PET-OMAD-S (machine-learned potential) gives Sn substituting for Ge in CoNiGe4 [Fmmm] (1 in 16) a ΔE_sub of 0.36 eV.
r2SCAN gives a tetragonal SnGe2(001) slab [I4_1/amd, No. 141] (9.0 Å film, hydrogen-capped) an E_vac − E_VBM of 4.72 eV.
r2SCAN+D3(BJ)-ATM predicts that a tetragonal Ca4Al2N(110) slab [I4_1/amd, No. 141] (6.8 Å film) has a D(E) averaged from about 0.2 eV below to about 0.2 eV above EF of 0.547 states/eV per atom.
MS-PBEl gives a 2D form of orthorhombic MoReSe4 [Pmmn, No. 59] (1 layer) (remark: doubtful: it includes the strain energy of another functional's geometry) a formation enthalpy of -0.34 eV per atom.
r2SCAN gives monoclinic ordered Mg0.5Hg0.5S [Cm, No. 8] a Voigt–Reuss–Hill shear modulus of 21.61 GPa, a Hill-averaged Young's modulus of 56.95 GPa, a Poisson's ratio (Voigt–Reuss–Hill average) of 0.318, a polycrystalline longitudinal sound velocity of 3.865 km s⁻¹ and an isotropic aggregate VS of 1.998 km s⁻¹.
BEEF-vdW gives tetragonal MnRu2As [P4/mmm, No. 123] a D(E) averaged from about 0.4 eV below to about 0.4 eV above EF of 0.609 states/eV per atom, a spin polarisation of the electronic states near the Fermi level of 55.04 % and a largest atomic spin magnetic moment of 3.294 μB.
r2SCAN predicts that hexagonal Cr4AuGaC2 [P-6m2, No. 187] has a cell volume per atom of 11.3 Å3/atom.
MS-B86bl gives a neutral In vacancy (site 1 of 3) in trigonal Au4In3Sn2Sb [P3m1, No. 156] (30-atom cell) a D(E) averaged from about 0.4 eV below to about 0.4 eV above EF of 0.389 states/eV per atom.